First-principles data

| crystal | symmetry | system | method | remark | calculated band gap [eV] | lab value |
|---|---|---|---|---|---|---|
| Sc3Pt2Ga3(10-10) slab | P-62m, #189 | 18.3-Å-thick slab | HSE12 | - | 0.00 | - |
| Sc2Zr3N4(10-10) slab | P-3m1, #164 | 11.1-Å-thick slab | HSE | - | 0.00 | - |
| GdP5(001) slab | P2_1/m, #11 | 10.4-Å-thick slab | GGA-PBEsol | doubtful: the cell's symmetry or starting geometry may have kept it from a lower structure | 0.00 | - |
| stannic oxide (SnO2) | P6_322, #182 | - | DD-RSH-CAM | - | 6.39 | SnO2 (phase not stated): band gap = 3.6 eV (bulk, approximate) |
| TiCo | Cmcm, #63 | - | mBEEF | - | 0.00 | TiCo (Pm-3m): band gap = 0 eV (a metal, no gap) |
| Zr2PdSi2 | Immm | (100) surface, 7.6 Å film | GGA-PBEsol | - | 0.00 | - |
| WCoPt | Imm2 | (110) surface, 10.9 Å film | GGA-PBEsol | - | 0.00 | - |
| FeGaAl | I4mm, #107 | - | GGA-PBEsol | - | 0.00 | - |
| Rb2CaSn2Se4(010) slab | C2/m, #12 | 6.2-Å-thick slab | r²SCAN | doubtful: the cell's symmetry or starting geometry may have kept it from a lower structure | 1.94 | - |
| In2Ga3AsSb4(11-20) slab | R3m, #160 | 6.6-Å-thick slab | HSEsol | - | 0.65 | - |
| Cu2ZnGeS2Te2 | P1 | - | HSE | - | 1.07 | - |
| LiRaFeF6 | P312 | (11-20) surface, 5.3 Å film | r²SCAN | - | 2.73 | - |
| LuScMn4C4 | F222 | - | GGA-PBEsol | - | 0.00 | - |
| CsIF | I4/mmm | (110) surface, 12.3 Å film | r²SCAN | - | 2.38 | - |
| NbW3Mo2(110) slab | Imma, #74 | 8.1-Å-thick slab | HISS | - | 0.00 | - |
| Co2GaAl | - | (110) film, about 8 Å thick, with Hf for the outermost Al | HSEsol | - | 0.00 | - |